Computed values

TiGe<sub>3</sub>As<sub>4</sub>O<sub>2</sub> (P1) by MACE-MPA-0 (machine-learned potential) (remark: doubtful: the cell and its end members may not have kept one structure) -> energy of mixing from Ge2As2O and Ti2As2O in the Cmc21 structure 39.25 meV/atom